| Compound | Space group | Case | Theory | Remark | Core-level Rh 3d binding-energy shift (relative to Rh on Hf's site at charge -1) [eV] |
|---|---|---|---|---|---|
| monoclinic hafnium oxide | P21/c | rhodium interstitial, charge +1, atom: Rh with 4 O at 2.04 Å and 2 Hf at 2.51 Å, part of the defect | HSE06 ΔSCF on r²SCAN geometries | such values missed their lab check, which had only other elements | -1.67 |